First-principles data

| Formula | Symmetry | Method | Result |
|---|---|---|---|
| rhodium iridium germanide (Rh$_{2}$IrGe$_{4}$) | C2/m | DFT-r2SCAN | ⟨V$_{Bader}$⟩(Rh) 17.6 Å³; ⟨V$_{Bader}$⟩(Ir) 20.0 Å³; ⟨V$_{Bader}$⟩(Ge) 16.5 Å³ |
| RbSiTe$_{3}$ | P$\bar{1}$ | r2SCAN+rVV10 | ⟨V$_{Bader}$⟩(Rb) 30.2 Å³; ⟨V$_{Bader}$⟩(Si) 15.9 Å³; ⟨V$_{Bader}$⟩(Te) 45.7 Å³ |
| SbAs$_{3}$ | R3m | r2SCAN+rVV10 | ⟨V$_{Bader}$⟩(Sb) 25.7 Å³; ⟨V$_{Bader}$⟩(As) 23.2 Å³ |
| C4H11ClSi | Pna21 | r2SCAN+rVV10 | ⟨V$_{Bader}$⟩(Si) 4.5 Å³; ⟨V$_{Bader}$⟩(C) 14.1 Å³; ⟨V$_{Bader}$⟩(H) 7.2 Å³; ⟨V$_{Bader}$⟩(Cl) 31.4 Å³ |
| Ti$_{5}$GaAl$_{4}$ intermetallic | P4/mmm | DFT-r2SCAN | ⟨V$_{Bader}$⟩(Ti) 12.8 Å³; ⟨V$_{Bader}$⟩(Ga) 19.1 Å³; ⟨V$_{Bader}$⟩(Al) 19.1 Å³ |
| Na2LiPaSe4 | P2/m | r2SCAN+rVV10 | ⟨V$_{Bader}$⟩(Na) 9.5 Å³; ⟨V$_{Bader}$⟩(Li) 4.0 Å³; ⟨V$_{Bader}$⟩(Pa) 19.9 Å³; ⟨V$_{Bader}$⟩(Se) 37.7 Å³ |
| TbAuAl intermetallic | Pnma | DFT-r2SCAN | ⟨V$_{Bader}$⟩(Tb) 17.5 Å³; ⟨V$_{Bader}$⟩(Au) 33.5 Å³; ⟨V$_{Bader}$⟩(Al) 11.4 Å³ |
| LaPdZn$_{3}$ intermetallic | P6$_{3}$/mmc | DFT-r2SCAN | ⟨V$_{Bader}$⟩(La) 23.3 Å³; ⟨V$_{Bader}$⟩(Pd) 19.8 Å³; ⟨V$_{Bader}$⟩(Zn) 18.1 Å³ |
| terbium ruthenium silicide (TbRuSi) | Pnma | DFT-r2SCAN | ⟨V$_{Bader}$⟩(Tb) 16.2 Å³; ⟨V$_{Bader}$⟩(Ru) 20.8 Å³; ⟨V$_{Bader}$⟩(Si) 16.6 Å³ |
| NiCu$_{4}$Ga intermetallic | C2/m | DFT-r2SCAN | ⟨V$_{Bader}$⟩(Ni) 11.7 Å³; ⟨V$_{Bader}$⟩(Cu) 11.5 Å³; ⟨V$_{Bader}$⟩(Ga) 12.2 Å³ |
| TlCu(SO$_{4}$)(OH) | P2$_{1}$/m | r2SCAN+U+rVV10 | ⟨V$_{Bader}$⟩(Tl) 28.4 Å³; ⟨V$_{Bader}$⟩(Cu) 9.2 Å³; ⟨V$_{Bader}$⟩(H) 1.8 Å³; ⟨V$_{Bader}$⟩(S) 3.5 Å³; ⟨V$_{Bader}$⟩(O) 13.9 Å³ |
| C$_{17}$H$_{10}$BrNO$_{3}$ | P$\bar{1}$ | r2SCAN+rVV10 | ⟨V$_{Bader}$⟩(C) 9.5 Å³; ⟨V$_{Bader}$⟩(H) 6.4 Å³; ⟨V$_{Bader}$⟩(O) 15.2 Å³; ⟨V$_{Bader}$⟩(N) 15.1 Å³; ⟨V$_{Bader}$⟩(Br) 35.8 Å³ |
| Sc$_{2}$Hf$_{3}$Zr intermetallic | C2/c | DFT-r2SCAN | ⟨V$_{Bader}$⟩(Sc) 13.7 Å³; ⟨V$_{Bader}$⟩(Hf) 30.1 Å³; ⟨V$_{Bader}$⟩(Zr) 21.2 Å³ |
| Cu$_{2}$CdSnTe$_{3}$S | Cm | r2SCAN+rVV10 | ⟨V$_{Bader}$⟩(Cu) 16.4 Å³; ⟨V$_{Bader}$⟩(Cd) 22.9 Å³; ⟨V$_{Bader}$⟩(Sn) 24.6 Å³; ⟨V$_{Bader}$⟩(Te) 37.2 Å³; ⟨V$_{Bader}$⟩(S) 26.4 Å³ |
| ScZr$_{2}$Ru intermetallic | P4mm | DFT-r2SCAN | ⟨V$_{Bader}$⟩(Sc) 12.4 Å³; ⟨V$_{Bader}$⟩(Zr) 21.8 Å³; ⟨V$_{Bader}$⟩(Ru) 25.8 Å³ |
| PdCrTeO$_{6}$ | P4$_{2}$nm | DFT-r2SCAN | ⟨V$_{Bader}$⟩(Pd) 12.0 Å³; ⟨V$_{Bader}$⟩(Cr) 7.7 Å³; ⟨V$_{Bader}$⟩(Te) 8.9 Å³; ⟨V$_{Bader}$⟩(O) 11.6 Å³ |
| chromium rhodium arsenide (Cr$_{5}$Rh$_{6}$As) | Immm | DFT-r2SCAN | ⟨V$_{Bader}$⟩(Cr) 10.4 Å³; ⟨V$_{Bader}$⟩(Rh) 16.5 Å³; ⟨V$_{Bader}$⟩(As) 13.4 Å³ |
| CuAu$_{6}$Al intermetallic | I4/mmm | DFT-r2SCAN | ⟨V$_{Bader}$⟩(Cu) 11.0 Å³; ⟨V$_{Bader}$⟩(Au) 19.0 Å³; ⟨V$_{Bader}$⟩(Al) 6.0 Å³ |
| strontium bismuth gallium oxide (Sr$_{2}$BiGaO$_{5}$) | Cmc2$_{1}$ | DFT-r2SCAN | ⟨V$_{Bader}$⟩(Sr) 16.4 Å³; ⟨V$_{Bader}$⟩(Bi) 19.2 Å³; ⟨V$_{Bader}$⟩(Ga) 9.1 Å³; ⟨V$_{Bader}$⟩(O) 15.2 Å³ |
| rubidium iridium niobium oxide (Rb$_{2}$Ir$_{3}$NbO$_{12}$) | C2 | DFT-r2SCAN | ⟨V$_{Bader}$⟩(Rb) 28.7 Å³; ⟨V$_{Bader}$⟩(Ir) 10.7 Å³; ⟨V$_{Bader}$⟩(Nb) 9.1 Å³; ⟨V$_{Bader}$⟩(O) 13.9 Å³ |
| Sc$_{2}$Se$_{2}$S | C2/m | DFT-r2SCAN | ⟨V$_{Bader}$⟩(Sc) 10.5 Å³; ⟨V$_{Bader}$⟩(Se) 32.8 Å³; ⟨V$_{Bader}$⟩(S) 29.2 Å³ |
| strontium iron vanadium oxide (Sr$_{2}$FeVO$_{6}$) | P4/mmm | r2SCAN+U | ⟨V$_{Bader}$⟩(Sr) 15.3 Å³; ⟨V$_{Bader}$⟩(Fe) 7.1 Å³; ⟨V$_{Bader}$⟩(V) 6.2 Å³; ⟨V$_{Bader}$⟩(O) 12.1 Å³ |
| C$_{8}$H$_{14}$N$_{2}$O$_{7}$S$_{2}$ | P2/c | r2SCAN+rVV10 | ⟨V$_{Bader}$⟩(C) 7.6 Å³; ⟨V$_{Bader}$⟩(H) 4.9 Å³; ⟨V$_{Bader}$⟩(O) 16.6 Å³; ⟨V$_{Bader}$⟩(N) 14.0 Å³; ⟨V$_{Bader}$⟩(S) 24.9 Å³ |
| mercury phosphide (HgP$_{2}$) | Pna2$_{1}$ | DFT-r2SCAN | ⟨V$_{Bader}$⟩(Hg) 26.8 Å³; ⟨V$_{Bader}$⟩(P) 21.2 Å³ |